Q: What does PBE0 give for Bi31GdO16Se32 (P4mm, #99)?
A: The band gap by PBE0 is 1.63 eV.